[r2SCAN+rVV10] stage-1 KC8: magnetic moment per atom = 0.00 Bohr magnetons per atom
[r2SCAN+U] TlVMoCl6 (P3m1, no. 156): magnetic moment per atom = 0.67 Bohr magnetons per atom
[r²SCAN] Sc4Pt7Ga6 (Im-3m, no. 229): magnetic moment per atom = 0.00 Bohr magnetons per atom
[r2SCAN+U] NaFe2F6 (P2): magnetic moment per atom = 0.00 Bohr magnetons per atom
[r²SCAN] Li7AsF4 (P4/mmm, no. 123): magnetic moment per atom = 0.00 Bohr magnetons per atom
[LDA] SiPN3 (Cc): magnetic moment per atom = 0.00 Bohr magnetons per atom
[r2SCAN+rVV10] RbSrCl3 (Pnma, no. 62): magnetic moment per atom = 0.00 Bohr magnetons per atom
[r2SCAN+rVV10] Ag2TiBr6 (C2, no. 5): magnetic moment per atom = 0.00 Bohr magnetons per atom
[r2SCANh] HgWO4 (I41/a): magnetic moment per atom = 0.00 Bohr magnetons per atom
[PBE] KAlW2O8 (P-3m1): magnetic moment per atom = 0.00 Bohr magnetons per atom
[r2SCAN+rVV10] Y2Tc3NiSi4 (P-4m2, no. 115): magnetic moment per atom = 0.00 Bohr magnetons per atom
[r2SCAN+U] K2CoTiO4 (I-4, no. 82): magnetic moment per atom = 0.00 Bohr magnetons per atom
[r2SCANh] B3 ZnO: magnetic moment per atom = 0.00 Bohr magnetons per atom [measured: ZnO (P63mc): saturation moment per atom = 0.0045 μB (298 K, defect-induced magnetism, 480 nm thick film, maximum versus thickness; bulk is diamagnetic, SQUID magnetometry)]
[r²SCAN] BaRhAs (P6_3/mmc, no. 194): magnetic moment per atom = 0.00 Bohr magnetons per atom
[PBE] ZrTaOs2Si2 (Pmn2_1, no. 31): magnetic moment per atom = 0.00 Bohr magnetons per atom
[PBE] AlB2-type HfB2 (P6/mmm, no. 191): magnetic moment per atom = 0.00 Bohr magnetons per atom
[r2SCAN+U+rVV10] Fe4O5Cl2 (Immm, no. 71): magnetic moment per atom = 0.00 Bohr magnetons per atom
[r2SCAN+rVV10] KBiThS4 (Cmc2_1, no. 36): magnetic moment per atom = 0.00 Bohr magnetons per atom
[PBE+U] SrLa3Co2O8 (Cm, no. 8) (remark: the magnetic order is undecided): magnetic moment per atom = 0.21 Bohr magnetons per atom
[r²SCAN] Cd3Sc2Si3O12 (Ia-3d, no. 230): magnetic moment per atom = 0.00 Bohr magnetons per atom
[r²SCAN] Cu3S2 (P-1): magnetic moment per atom = 0.00 Bohr magnetons per atom
[r²SCAN] Na2ZnSn (P1, no. 1): magnetic moment per atom = 0.00 Bohr magnetons per atom
[PBE] Y3Si2C2 (Cmmm, no. 65): magnetic moment per atom = 0.00 Bohr magnetons per atom
[r²SCAN] WOsGe (Pnma): magnetic moment per atom = 0.00 Bohr magnetons per atom
[r2SCANh] Cd3BeS4 (P-43m, no. 215): magnetic moment per atom = 0.00 Bohr magnetons per atom
[r2SCAN+rVV10] Th3SnSe7 (Pm, no. 6): magnetic moment per atom = 0.00 Bohr magnetons per atom
[r²SCAN] Eu2Au2Cd (Immm, no. 71): magnetic moment per atom = 2.88 Bohr magnetons per atom
[r2SCAN0] KLaF4 (Pnma, no. 62): magnetic moment per atom = 0.00 Bohr magnetons per atom
[PBE] Cs13Au4Bi3 (R3): magnetic moment per atom = 0.00 Bohr magnetons per atom
[r²SCAN] LiSnBO3 (P-1, no. 2): magnetic moment per atom = 0.00 Bohr magnetons per atom
[r2SCAN+rVV10] LiZnCl3 (Cmc2_1, no. 36): magnetic moment per atom = 0.00 Bohr magnetons per atom
[HSE06] ferruccite (NaBF4): magnetic moment per atom = 0.00 Bohr magnetons per atom